According to r2SCAN, Li$_2$AuSb (space group F-43m) (ε_[111] = +2.4%, uniaxial) has a DOS near E$_F$ (about ±0.2 eV) of 0.057 states/eV per atom, an energy relative to the unstrained structure of 3.547 meV/atom and a σ$_{uniaxial}$ (tensile > 0) of 2.626 GPa.
According to PBEsol, ordered ZrSi$_{0.75}$Ge$_{0.25}$ (space group P2/m) has a DOS near E$_F$ (about ±0.2 eV) of 0.423 states/eV per atom.
At the LAK level, V$_2$Se$_5$ (space group I4/mmm) shows a DOS near E$_F$ (about ±0.2 eV) of 0.677 states/eV per atom.
According to PBE, CuFeP (space group P-62m) has a DOS near E$_F$ (about ±0.2 eV) of 0.509 states/eV per atom, a spin polarisation near the Fermi level of 5.85 % and a maximum local spin moment of 1.937 μ_B.